Computed values

Ge₂Sn₂Si₃C (Amm2)
functional: r2SCAN
mean distance from Sn to its 2 nearest neighbours: 2.421 Å

SnGe₂Si₂C (P1)
functional: r2SCAN
mean distance from Sn to its 2 nearest neighbours: 2.450 Å

Sn₅PbC₄Ge₂ (P1)
functional: r2SCAN
mean distance from Sn to its 2 nearest neighbours: 2.225 Å